Computed values

MgRh2PdB (P4/mmm) by HSE06 => calculated bandgap energy 0.00 eV